Task: estimate the DFT-r2SCAN result for Ca₅Cu₃ (P4/mmm, No. 123).
Answer: calculated band gap 0.0 eV

Q: What does DFT-HSE06 give for C₉H₉NO₃S (P1̄, No. 2)?
A: The calculated band gap is 3.4 eV.

Task: estimate the DFT-r2SCAN result for Lu₂CoGa₈ (P4/mmm, No. 123).
Answer: width of hyperbolic range 0.00 eV and mean interband ε2 from 800 to 2500 nm 38

Task: estimate the DFT-r2SCAN result for NiGaS₂ (R3m, No. 160).
Answer: states at the Fermi level 0.40 per eV per atom

Task: estimate the DFT-r2SCAN result for Pd9Bi2Te (P4/mmm).
Answer: nearest neighbours (Pd–Bi) 2.87 Å, nearest neighbours (Pd–Pd) 2.88 Å and nearest neighbours (Pd–Te) 2.88 Å

Task: estimate the DFT-r2SCAN result for HfTe (Pnma, No. 62).
Answer: energy of formation -0.8 eV per atom

Task: estimate the DFT-r2SCAN result for La₂Ni₃ (Cmce, No. 64).
Answer: mean Bader charge (La) 1.12 e and mean Bader charge (Ni) -0.75 e

Task: estimate the DFT-r2SCAN result for TiPd₆Au₂ (C2/m, No. 12).
Answer: nearest neighbours (Ti–Pd) 2.69 Å, nearest neighbours (Pd–Au) 2.73 Å and nearest neighbours (Pd–Pd) 2.73 Å

Task: estimate the DFT-r2SCAN result for Na₂LiRhCl₆ (R3, No. 146).
Answer: energy above hull 19 meV/atom, cohesive energy 3.28 eV/atom and density 2.59 g/cm³

Task: estimate the DFT-r2SCAN result for Chevrel-phase PuMo₆Se₈.
Answer: mean Bader charge (Pu) 1.75 e, mean Bader charge (Mo) 0.82 e and mean Bader charge (Se) -0.83 e

Task: estimate the DFT-HSE06 result for RbHgRuBr6 (P312).
Answer: calculated band gap 1.7 eV

Task: estimate the DFT-r2SCAN result for YGaSi (Imma, No. 74).
Answer: mean Bader charge (Y) 1.60 e, mean Bader charge (Ga) -0.73 e and mean Bader charge (Si) -0.87 e

Task: estimate the DFT-r2SCAN result for RbH₂PO₄·H₂O (P2₁/c, No. 14).
Answer: elastic constant (C44) 10.4 GPa, elastic constant (C55) 13.7 GPa, elastic constant (C66) 15.4 GPa, elastic constant (C15) 1.7 GPa, elastic constant (C25) 0.7 GPa and elastic constant (C35) -8.0 GPa

Q: What does r²SCAN+rVV10 give for La₂In₅Bi₅ (C2/m, No. 12)?
A: The absorption of a small sphere in water (400 to 700 nm) is 13 μm²/μm³ and the absorption of a small sphere in water (700 to 1350 nm) is 3.3 μm²/μm³.

Q: What does DFT-r2SCAN give for SrMgNi₂In₄ (Amm2, No. 38)?
A: The unscreened plasma energy of free electrons is 4.44 eV, the least unscreened plasma energy over polarisations is 3.84 eV, the lowest plasmon is 11.97 eV, the plasmonic quality −ε1/ε2 at 633 nm is 0.09, the sunlight absorbed by an opaque piece is 38 % and the daylight through a 10 nm film is 23 %.

Task: estimate the r²SCAN + spin-orbit coupling result for PN₄H₈I (P4/nbm, No. 125).
Answer: r2SCAN gap with the coupling 4.47 eV

Task: estimate the DFT-r2SCAN result for LaAsO₄ (I4₁/amd, No. 141).
Answer: bulk over shear modulus 3.17, longitudinal sound speed 5.70 km/s, transverse sound speed 2.69 km/s, mean sound speed 3.02 km/s, Debye temperature 365 K and minimum lattice thermal conductivity 1.0 W/(m K)

Q: What does DFT-r2SCAN give for Nb₂W₃Mo₂ (R3̄m, No. 166)?
A: The interband ε2 (0.5 eV) is 60, the interband ε2 (0.75 eV) is 37, the interband ε2 (1 eV) is 37, the interband ε2 (1.25 eV) is 35, the interband ε2 (1.5 eV) is 32 and the interband ε2 (2 eV) is 25.

Task: estimate the r²SCAN+U result for CsSr₂UO₅ (Immm, No. 71).
Answer: energy above hull 0.0 meV/atom and density 6.25 g/cm³

Task: estimate the r²SCAN+rVV10 result for Li₂PaBr₆ (P3̄1c, No. 163).
Answer: energy above hull 0.0 meV/atom, cohesive energy 3.83 eV/atom, density 4.66 g/cm³ and formation energy with spin-orbit coupling -1.717 eV/atom

Q: What does DFT-r2SCAN give for CsH₃Se₂O₈ (P2₁/c, No. 14)?
A: The electrons per atom (filled shells, O 2p) is 4.9 and the band centre from the valence band top (filled shells, O 2p) is -2.11 eV.

Q: What does DFT-r2SCAN give for Ca₄AgAu₃ (Pmm2, No. 25)?
A: The mean Bader basin volume (Ca) is 15.0 Å³, the mean Bader basin volume (Ag) is 34.4 Å³ and the mean Bader basin volume (Au) is 36.6 Å³.

Task: estimate the DFT-r2SCAN result for SrCaMgF₆ (P3̄1c, No. 163).
Answer: electron mass (in the ab plane) 0.58 m_e and electron mass (along c) 0.56 m_e

Task: estimate the DFT-r2SCAN result for La₂PtCuAs₂O₂ (P4̄m2, No. 115).
Answer: resistivity times mean free path along worst axis 649 ×10⁻¹⁶ Ω m²